Computed values

* GaLaOSe2 [Pca2_1], point defect Ge_Ga, 1 out of 8: DD-r2SCANH (remark: doubtful) calculated widest gap near the Fermi level 1.187 eV
* ZnAg2Cl4 [I-4]: B1WC calculated widest gap near the Fermi level 3.577 eV, calculated gap between filled and empty levels 3.577 eV